Computed values

1. Mg2Cd3AgCu2 (space group C222, #21): GGA-PBEsol (remark: doubtful: the cell and its end members may not have kept one structure) energy relative to the composition-weighted average of MgAg2Cu and MgCd2Cu in their I4/mmm forms -13.63 meV per atom